Simulation summary

Compound & Case & Theory & Remark & Isotropic ⁶⁹Ga hyperfine coupling a [MHz] & Axial ⁶⁹Ga hyperfine coupling b (A∥ = a + 2b) [MHz] \\
\hline
wurtzite GaN & Ca at the Ga position, charge +1, spin 1, about Cs symmetry, nucleus: Ga with 4 N at 1.93 to 1.95 Å, 4.68 Å from the atom with the most spin, mean of 2 alike & HSE06 & the isotropic part lacks core polarization & -4.56 & 1.52 \\